| Compound | System | Functional | Remark | Result |
|---|---|---|---|---|
| otherwise H-passivated 4H-SiC(0001) surface with bilayer-high steps | reaction AlCl3(g) → AlCl2* + Cl* (dissociative adsorption) at two neighbouring atoms of a step's edge (bare C and bare C), 2.62 nm² surface cell | transition-state theory on rev-vdW-DF2//r²SCAN+rVV10 | r2SCAN+rVV10 missed its lab check on barriers; a higher saddle may lie on the way; a spin crossing wasn't calculated; the saddle covers only a later part of the step | log k (base 10, s⁻¹) relative to the beginning of the reaction pathway, T = 1100 °C 11.7; log k (base 10, s⁻¹) relative to the beginning of the reaction pathway, T = 1350 °C 11.9; log k (base 10, s⁻¹) relative to the beginning of the reaction pathway, T = 1600 °C 11.9 |
| GaN (10-10) surface, otherwise clean | reaction H* + H* → H2(g) (recombinative desorption) at two top atoms that surface each other across a trough (Ga-H and N-H), 1.32 nm² surface cell | transition-state theory on ωB97M-V//r²SCAN+rVV10 | r2SCAN+rVV10 missed its lab check on barriers | log10 of the rate constant in s⁻¹ at 700 °C 5.2; log10 of the rate constant in s⁻¹ at 900 °C 6.5; log10 of the rate constant in s⁻¹ at 1100 °C 7.5 |
| β-Si3N4(0001) with mixed NH2 (6.0 per nm²) and NH (6.0 per nm²) termination | reaction N-HfCl(NH2)2* + NH3 → N-Hf(NH2)3* + HCl (co-reactant's ligand exchange; following N-H* + HfCl4 → N-HfCl3* + HCl and then N-HfCl3* + NH3 → N-HfCl2(NH2)* + HCl and then N-HfCl2(NH2)* + NH3 → N-HfCl(NH2)2* + HCl; the grafted Hf is bonded to one N and three NH2 of the surface), 1.50 nm² surface cell | transition-state theory on HSE06-D3(BJ)//r²SCAN+rVV10 | r2SCAN+rVV10 missed its lab check on barriers; the products lie above the transition state | log10 of the rate constant in s⁻¹ from the adsorbed state at 300 °C 3.8; log10 of the rate constant in s⁻¹ from the adsorbed state at 400 °C 5.0 |
| α-cristobalite SiO2(101) terminated by 4.9 non-geminal single silanol groups per nm² | reaction O-MoOCl3* + H2O → O-MoOCl2(OH)* + HCl (co-reactant's ligand exchange; following O-H* + MoOCl4 → O-MoOCl3* + HCl; the grafted Mo is bonded to one O of the surface), 1.63 nm² surface cell | transition-state theory on RPBE//r²SCAN+rVV10 | r2SCAN+rVV10 missed its lab check on barriers; the products lie above the transition state | log10 of the rate constant in s⁻¹ from the adsorbed state at 300 °C 8.1; log10 of the rate constant in s⁻¹ from the adsorbed state at 400 °C 8.7 |
| dimerized Si0.5Ge0.5(100)-2×1 with one H adsorbed at each end of every dimer | reaction Si-H* + Zr(NMe2)4 → Si-Zr(NMe2)3* + HNMe2 (ligand exchange on a hydrogen-ended surface), 1.22 nm² surface cell | transition-state theory on ωB97M-V//r²SCAN+rVV10 | not checked against measurements; a lower path may exist; one random arrangement of the alloy | log10 of the rate constant in s⁻¹ from the adsorbed state at 100 °C 2.9; log10 of the rate constant in s⁻¹ from the adsorbed state at 200 °C 5.0; log10 of the rate constant in s⁻¹ from the adsorbed state at 300 °C 6.4; log10 of the rate constant in s⁻¹ from the adsorbed state at 400 °C 7.4 |
| otherwise H-covered Si(001)-2×1 | reaction C2H5* → H* + C2H4(g) (β-hydride elimination; the group's β H atom goes to the Si atom that bore the alkyl) at the two atoms of one dimer (Si-C2H5 and Si-H), 2.36 nm² cell | transition-state theory on ωB97M-V//r²SCAN+rVV10 | not checked against measurements | log10 of the rate constant in s⁻¹ at 400 °C -14.1; log10 of the rate constant in s⁻¹ at 600 °C -7.8; log10 of the rate constant in s⁻¹ at 800 °C -3.8; log10 of the rate constant in s⁻¹ at 1000 °C -1.1 |
| fluorinated wurtzite ZnO(10-10) with 11.9 F/nm² | ligand transfer F* + AlCl(CH3)2 → CH3* + AlFCl(CH3), which hands CH3 to a top Zn atom (originally bonded to 4 F and 1 O), 1.34 nm² surface cell | transition-state theory on HSE06-D3(BJ)//r²SCAN+rVV10 | r2SCAN+rVV10 missed its lab check on barriers; a higher saddle may lie on the way; a lower path may exist; the products lie above the transition state; the surface is metastable, as it has a lower form | log10 of the rate constant (s⁻¹) from the adsorbed state at 150 °C -1.1; log10 of the rate constant (s⁻¹) from the adsorbed state at 250 °C 1.6; log10 of the rate constant (s⁻¹) from the adsorbed state at 350 °C 3.3 |
| Ge(100)-2×1 with both atoms of every dimer capped by a single H | reaction Ge-H* + WF6 → Ge-WF5* + HF (ligand exchange on a hydrogen-ended surface), 1.28 nm² surface cell | transition-state theory on rev-vdW-DF2//r²SCAN+rVV10 | not checked against measurements | log10 of the rate constant in s⁻¹ from the adsorbed state at 300 °C -1.5; log10 of the rate constant in s⁻¹ from the adsorbed state at 400 °C 0.5 |
| H-covered AlN(0001)-2×2 with N adatoms | reaction H* + H* → H2(g) (recombinative desorption) at an adatom and the nearest rest atom (N-H and Al-H), 1.00 nm² supercell | transition-state theory on RPBE//r²SCAN+rVV10 | r2SCAN+rVV10 missed its lab check on barriers | log₁₀(k/s⁻¹) for barrier crossing at 1100 °C 3.4; log₁₀(k/s⁻¹) for barrier crossing at 1350 °C 4.9; log₁₀(k/s⁻¹) for barrier crossing at 1600 °C 6.1 |
| amorphous InGaZnO4 with 6.9 OH/nm² | reaction O-H* + O-SiH3* → (O)2SiH2* + H2 (later ligand exchange; following O-H* + SiH3(NiPr2) → O-SiH3* + HNiPr2; the grafted Si is bonded to one O of the surface), 1.16 nm² surface cell | transition-state theory on HSE06-D3(BJ)//r²SCAN+rVV10 | r2SCAN+rVV10 missed its lab check on barriers; a higher saddle may lie on the way; may be largely strain; one patch of a glass that a learned potential made | log10 of the rate constant in s⁻¹ at 100 °C -3.5; log10 of the rate constant in s⁻¹ at 200 °C -0.4; log10 of the rate constant in s⁻¹ at 300 °C 1.6; log10 of the rate constant in s⁻¹ at 400 °C 3.0 |
| otherwise H-covered diamond(001)-2×1 | reaction CH3* → CH2* + H* (decomposition of an adsorbed fragment; the group's H moves to a surface C atom that is bonded to its site) at the two atoms of one dimer (C-CH3 and bare C), 1.01 nm² surface cell | transition-state theory on RPBE//r²SCAN+rVV10 | r2SCAN+rVV10 missed its lab check on barriers | log10 of the rate constant in s⁻¹ at 700 °C 5.6; log10 of the rate constant in s⁻¹ at 900 °C 6.8; log10 of the rate constant in s⁻¹ at 1100 °C 7.7 |
| clean (0001)-oriented α-Al2O3 slab | etch step *OH + *OH → *O + H2O(g) (H2O forming from OH and a neighbouring OH; once the site has reacted with 2 HCl), 1.37 nm² surface cell | transition-state theory on rev-vdW-DF2//r²SCAN+rVV10 | not checked against measurements; the initial surface may have a lower form; the products lie above the transition state | log10 of the rate constant for crossing the barrier (in s⁻¹) at 25 °C -9.7; log10 of the rate constant for crossing the barrier (in s⁻¹) at 250 °C 0.4; log10 of the rate constant for crossing the barrier (in s⁻¹) at 600 °C 5.7 |